Computed values

Crystal, Space group, Case, Theory, Result
Sc₃Se, P1, "neutral scandium-site vacancy (14-fold site), 32-atom cell, Sc-rich", PET-OMat-S (machine-learned potential), defect formation energy 1.72 eV
Heusler TiCo₂Al, Fm3̄m, "substitutional copper impurity at the cobalt site, 1 in 16", DFT (PBEsol), substitution energy 0.80 eV